Computed values

HSE06 gives Pd₈Bi₃P (Cm) a V/N of 17.8 Å³ per atom.
PBEsol gives CsRbCd₂Sb₂ (P4mm) a bulk modulus K of 20 GPa.
r²SCAN+D3(BJ)-ATM gives the (100) facet of orthorhombic AgAlO₂ (8.0 Å thick) a calculated lowest direct band-gap energy E_dir of 1.559 eV.
PBEsol predicts that the (110) facet of SnGe₂ (Imma) (6.0 Å film with H-terminated surfaces) has a calculated lowest direct band-gap energy E_dir of 2.033 eV.
PBEsol gives the (110) facet of RbAuC₂ (P4/mmm) (12.6 Å thick) an E_vac − E_VBM of 4.75 eV.
rVV10 gives a Ga substitutional on W (GaW) (site 2 of 3) in NbW₃Se₄Te₄ (P3m1) (1 out of 9) an electronic density of states near the Fermi level (within about 0.4 eV) of 0.449 states/eV per atom.
PBEsol gives a neutral Hf interstitial in MgHfNi2Bi2 (Fdd2) (24-atom cell, from the pure elements) (remark: doubtful) a defect formation enthalpy ΔH_f of 2.74 eV.
AM05 predicts that Cs₂Sn₂O₃ (R3̄m) (remark: doubtful) has a mean clamped-ion dielectric constant of 4.883 and a long-wavelength refractive index n_∞ averaged over polarisation directions of 2.210.
HSE06 gives the (100) facet of Al₅AsSb₄ (Imm2) (8.6 Å thick) a calculated band gap E_g of 1.41 eV.
PBEsol gives a C substitutional on O (CO) (site 3 of 4) in orthorhombic LaTaO₄ (1 out of 16) a net magnetic moment of the simulation cell (spin only) of 2 μB.
HSE06 predicts that a Ga substitutional on Cu (GaCu) in 2H-ScCuO₂ (1 out of 8) has a calculated max. energy gap near E_F of 1.840 eV and a calculated HOMO-LUMO energy gap ΔE_HL of 1.840 eV. In the lab, undoped ScCuO2 (phase not stated) shows an optical gap of 3.3 eV.
PBEsol gives a neutral Zn vacancy (site 8 of 8) in Zn8S3Se4Te (Pm) (32-atom cell, from the pure elements) (remark: doubtful) a defect formation enthalpy ΔH_f of 2.64 eV.
HISS gives a Ga substitutional on Sn (GaSn) (6-fold site) in Nb₁₀Sn₇ (P3̄1m) (1 out of 14) an electronic density of states near the Fermi level (within about 0.4 eV) of 0.435 states/eV per atom.
r²SCAN predicts that the (010) facet of ScHf₂Zr₃N₆ (C2/m) (4.8 Å thick) has a nearest-neighbor distance averaged over all atoms of 2.209 Å, a slab thickness between the outermost nuclei of 3.082 Å and a shortest interatomic distance of 2.161 Å.
PBEsol gives Sn substituting for Bi (site 1 of 3) in La6SbBi5 (C2/m) (1 in 15) a substitution energy of 1.03 eV.
HSE06 gives a neutral Cl-on-I antisite defect (ClI) in NaCuClI (P3m1) (vs. pure elements, 36 atoms/cell) (remark: doubtful: it includes the strain energy of another functional's geometry) a defect formation enthalpy ΔH_f of -0.50 eV.
r²SCAN+D3(BJ) gives Zn substituting for In (next to 6 S) in In2Sb2S3Te3 (R3m) (12.5% Zn) a lattice constant a of 4.032 Å, a cell length c of 57.91 Å, an average of the 6 shortest interatomic distances from the doping site of 2.917 Å and an atomic volume change ΔΩ/Ω_0 of -0.172 %.
PBEsol gives a neutral P vacancy (VP) (site 3 of 4) in Au₄InP₁₀ (R3m) (vs. pure elements, 30 atoms/cell) a defect formation enthalpy ΔH_f of 1.48 eV.
r²SCAN gives a Ga substitutional on Co (GaCo) in MnCoPt₆ (P4/mmm) (1 out of 4) (remark: not the ground state) a lattice constant a of 3.892 Å, a cell length c of 7.809 Å, an average of the 12 shortest interatomic distances from the doping site of 2.759 Å and an atomic volume change ΔΩ/Ω_0 of 0.392 %.
HSEsol gives Co₈Li₃ZnGe₄ (I4/mmm) an electronic density of states near the Fermi level (within about 0.4 eV) of 0.233 states/eV per atom.
r²SCAN gives a neutral Al vacancy (VAl) in MgPt₂Al (I4/mmm) (vs. pure elements, 32 atoms/cell) a defect formation enthalpy ΔH_f of 1.83 eV.
r²SCAN+rVV10 gives Mo substituting for Ge in Ni2Ge (P63/mmc) (8.33% Mo) an electronic density of states near the Fermi level (within about 0.4 eV) of 0.580 states/eV per atom.
r²SCAN gives a N substitutional on O (NO) (next to 2 H) in H₂FePO₅ (C2/c) (dopant: N, 3.33%) (remark: not the ground state; doubtful: the cell isn't fully relaxed) a net magnetic moment of the simulation cell (spin only) of 29 μB and a largest local spin magnetic moment μ_spin of 4.070 μB.
HSE06 predicts that the (112̄0) facet of BaIrGa₂ (R3̄m) (6.4 Å thick) has an electronic density of states near the Fermi level (within about 0.2 eV) of 0.608 states/eV per atom.
SG4 gives a neutral O interstitial in ScHf3N2 (P-3m1) (36-atom cell) an electronic density of states near the Fermi level (within about 0.4 eV) of 0.636 states/eV per atom.
HSE06 gives BiVO4 (C2) a calculated lowest direct band-gap energy E_dir of 4.485 eV.
PBEsol gives In₅BN₃P₃ (P3m1) an electronic density of states near the Fermi level (within about 0.4 eV) of 0.099 states/eV per atom, an isotropic shear modulus μ (Hill approximation) of 36.43 GPa, a VRH Young's modulus of 97.14 GPa, a second-order elastic constant C11 of 136.9 GPa, a second-order elastic constant C12 of 68.43 GPa and a second-order elastic constant C13 of 65.31 GPa.
HSE06 predicts that the (101) facet of Y₅RhAu₄ (P4/mmm) (10.3 Å thick) (remark: doubtful) has an electronic density of states near the Fermi level (within about 0.2 eV) of 0.581 states/eV per atom.
r²SCAN gives MgOsO₄ (Cmmm) a V/N of 10.8 Å³ per atom.
r²SCAN predicts that La2IrRu2Ni (C2/m) has a V/N of 18.3 Å³ per atom.
PBEsol gives a Ti substitutional on Ca (TiCa) in BaCa₂Mg₉ (R3̄m) (dopant: Ti, 25%) an electronic density of states near the Fermi level (within about 0.4 eV) of 0.729 states/eV per atom, a spin polarization near E_F of 10.48 % and a net magnetic moment of the simulation cell (spin only) of 2.858 μB.
r²SCAN+SOC predicts that a neutral Zr-on-In antisite in Zr6PdIn (Pm-3) (32-atom cell) has an electronic density of states near the Fermi level (within about 0.4 eV) of 1.109 states/eV per atom.